Computed values

| formula | space group | system | theory | work function φ [eV] |
|---|---|---|---|---|
| Pt2ZnGa2 intermetallic | P4/mbm, #127 | (100) surface plane, 3.5 Å film | r²SCAN+SOC | 4.57 |
| CuAl4 | R-3m | (10-11) surface, 4.9 Å film | DFT-LDA | 4.42 |